Computed values

When ZrSn2S6 in P-31m, trigonal is calculated with r2SCAN+rVV10, the mass per unit volume is 4.11 g cm⁻³, the E_hull (compound itself excluded from the hull) is 75 meV/atom and the crystal binding energy relative to isolated atoms is 4.36 eV per atom.

We ran r2SCAN on BaSc3InO2 in P4/nmm, tetragonal and found that its mass per unit volume is 4.88 g cm⁻³, its E_hull (compound itself excluded from the hull) is 123 meV/atom, its crystal binding energy relative to isolated atoms is 5.11 eV per atom and its density of states at the Fermi level is 0.52 per eV per atom.

We ran r2SCAN on Na6TiO4(O2)2 in P21/m, monoclinic and found that its mass per unit volume is 2.51 g cm⁻³, its E_hull (compound itself excluded from the hull) is 82 meV/atom and its crystal binding energy relative to isolated atoms is 3.91 eV per atom.

In the lab, MgTe (phase not stated) shows a density of 3.86 g/cm³ (hexagonal) and a cohesive energy of 2.86 eV per atom (four-coordinate structure). When NiAs-type MgTe in P63/mmc is calculated with r2SCAN+rVV10, the mass per unit volume is 4.85 g cm⁻³, the E_hull (compound itself excluded from the hull) is 29 meV/atom and the crystal binding energy relative to isolated atoms is 3.15 eV per atom.